| Compound | Space group | Case | Theory | Remark | Result |
|---|---|---|---|---|---|
| CaBeP2Te3Se3 | P1 | - | rev-vdW-DF2 | - | ΔHf -0.43 eV per atom |
| Cu2SiSe3 | Cc | - | PET-OMat-S+D3(BJ) (machine-learned potential) | - | K0 72 GPa |
| Ga2Si4O11 | P-1 | - | rev-vdW-DF2 | - | mean atomic volume 13.7 Å³ per atom |
| ScCo2C | P6_222 | - | rMS-RPBEl | - | density of states N(E) averaged over approximately EF ± 0.4 eV 0.825 states/eV per atom |
| BaSrSnS4 | P2_1/m | - | MS1 | doubtful: it includes the strain energy of another functional's geometry | ΔHf -1.54 eV per atom |
| Ti2SSe3 | P-1 | - | r2SCAN+D3(BJ) | - | computed E_gap 0.00 eV |
| Cd2Ga2Sn3 | P-1 | - | PET-OMAD-S (machine-learned potential) | - | mean atomic volume 23.7 Å³ per atom |
| Ag3TlHfS4 | P-43m | - | BEEF-vdW | - | ΔHf -0.67 eV per atom |
| SiN2 | Pa-3 | -2.4% uniaxial strain along [001] | GFN1-xTB (tight binding) | - | ΔE vs. the undeformed cell 9.739 meV per atom; axial stress under uniaxial loading (tensile positive) -17.35 GPa |
| Cs4Ag2PAs | Amm2 | +1.6% biaxial strain in the (100) plane | revPBE0 | - | computed E_gap 2.42 eV |
| NdBiSbO4I | I4/mmm | - | DFT-PBEsol | - | ΔHf -2.01 eV per atom |
| Sn2WMoS8 | P3m1 | -1.5% uniaxial strain along [1-100] | rev-vdW-DF2 | - | axial stress under uniaxial loading (tensile positive) -2.546 GPa |